DFT (r2SCAN) gives the Mn(Fe) defect (site 3 of 4) in tetragonal intermetallic Fe9CoPt2 (No. 123) (1 in every 18 substituted) an electronic density of states near the Fermi level (within about 0.4 eV) of 0.521 states/eV per atom, a spin polarization around the Fermi energy of -49.89 %, a net spin magnetization integrated over the cell of 57.09 μB and a maximum site-projected spin moment of 3.612 μB.

DFT (r2SCAN) gives the As(N) defect in cubic La6Sn2NO (No. 225) (1 in every 4 substituted) an electronic density of states near the Fermi level (within about 0.4 eV) of 0.785 states/eV per atom.

DFT (PBEsol) predicts that orthorhombic calcium copper oxide Ca2CuO3 (No. 71) has an electronic density of states near the Fermi level (within about 0.4 eV) of 0.127 states/eV per atom.

optPBE-vdW gives the Zn(Ni) defect in tetragonal intermetallic MnFeNi2 (No. 123) (1 in every 16 substituted) an electronic density of states near the Fermi level (within about 0.4 eV) of 1.034 states/eV per atom, a net spin magnetization integrated over the cell of 0.001 μB and a maximum site-projected spin moment of 2.802 μB.

BEEF-vdW predicts that the neutral Sn(Se) defect (site 1 of 3) in monoclinic scandium tin selenide Sc6SnSe5 (No. 12) (36-atom supercell) has an electronic density of states near the Fermi level (within about 0.4 eV) of 0.518 states/eV per atom.

vdW-DF3-opt1 gives tetragonal intermetallic TiVMo6 (No. 123) an electronic density of states near the Fermi level (within about 0.4 eV) of 0.658 states/eV per atom.

hybrid DFT (HSE06) predicts that orthorhombic intermetallic Ni5Ga6 (No. 71) has an electronic density of states near the Fermi level (within about 0.4 eV) of 0.298 states/eV per atom.

optB86b-vdW predicts that tetragonal lanthanum palladium silver phosphide La2Pd3AgP4 (No. 115) has an electronic density of states near the Fermi level (within about 0.4 eV) of 0.355 states/eV per atom.

DFT (PBEsol) gives the neutral Va(Ag) defect (2-fold site) in orthorhombic silver vanadium fluoride Ag3VF8 (No. 21) (36-atom supercell) an electronic density of states near the Fermi level (within about 0.4 eV) of 0.394 states/eV per atom, a spin polarization around the Fermi energy of -4.62 % and a maximum site-projected spin moment of 0.105 μB.

r2SCAN+SOC gives a neutral Hf vacancy (site 3 of 4) in Hf4Zr2C3N3 (Pmm2) (24-atom cell) an electronic density of states near the Fermi level (within about 0.4 eV) of 0.166 states/eV per atom.

DFT (PBEsol) predicts that the Ga(In) defect in cubic intermetallic PdNi4In (No. 216) (1 in every 4 substituted) has an electronic density of states near the Fermi level (within about 0.4 eV) of 1.163 states/eV per atom.

mBEEF gives rhombohedral magnesium rhodium bismuth oxide MgRh2BiO6 (No. 146) an electronic density of states near the Fermi level (within about 0.4 eV) of 0.266 states/eV per atom.